Simulation summary

* Ga2TeSe, isolated sheet: PBE+D3(BJ) (remark: doubtful: it includes the strain energy of another functional's geometry) mixing energy relative to isostructural GaTe and GaSe sheets 11.62 meV atom⁻¹